PBEsol gives Zr substituting for Nb in NbVInC in P-3m1 (1 in 8) a density of states within about 0.4 eV of the Fermi level of 0.576 states/eV per atom.